DFT results

PbHg₂ZnTe₄ in P3m1, trigonal by DFT (LDA) (remark: doubtful: the gap is so narrow that the bands may be crossed or inverted) => calculated minimum direct energy gap 0.128 eV
SeO2 in C2/c by HSE06+D3(BJ) (remark: doubtful: it relaxed to a cell whose proportions differ from the given one's by over 8%) => calculated minimum direct energy gap 4.816 eV